Calculated properties

Task: estimate the HSE06 result for TiPdPtIn [F-43m].
Answer: V/N 16.4 Å^3/atom